Crystal & System & Functional & Remark & Segregation energy with respect to the interstitial solute in bulk Ru (negative if bound) [eV] \\
\hline
O at the symmetric [1$\bar{2}$10] tilt grain boundary with (20$\bar{2}$1) boundary plane in hcp Ru & on a Ru site at a distance of 0.8 Å from the grain boundary plane, 1 solute atom per 0.72 nm² of boundary & r2SCAN & this method missed its lab check & -1.00 \\